crystal	symmetry	system	theory	result
ZnHgHf2O6	R-3	2 + 2 superlattice	DFT (PBEsol)	density 9.729 g/cm³; mean distance to the nearest neighbour 2.041 Å; lattice constant a 5.431 Å; lattice constant c 28.82 Å; mean distance from Hg to its 3 nearest neighbours 2.187 Å; mean distance from Zn to its 3 nearest neighbours 1.960 Å
Eu4SeSTe2	P4/mmm	superlattice with 1/1 periodicity	DFT (PBEsol)	density 6.993 g/cm³; mean distance to the nearest neighbour 3.031 Å; lattice constant a 4.339 Å; lattice constant c 12.29 Å; mean distance from Se to its 6 nearest neighbours 3.103 Å; mean distance from S to its 6 nearest neighbours 3.036 Å
La3Pb	Pm-3m	-	DFT (PBEsol)	density 8.353 g/cm³; mean distance to the nearest neighbour 3.526 Å; lattice constant a 4.987 Å; mean distance from La to its 12 nearest neighbours 3.526 Å
NbTaCN	Pmm2	superlattice with 1/1 periodicity	r2SCAN meta-GGA	density 11.15 g/cm³; mean distance to the nearest neighbour 2.235 Å; lattice constant a 2.999 Å; lattice constant b 5.731 Å; lattice constant c 5.196 Å; mean distance from N to its 6 nearest neighbours 2.259 Å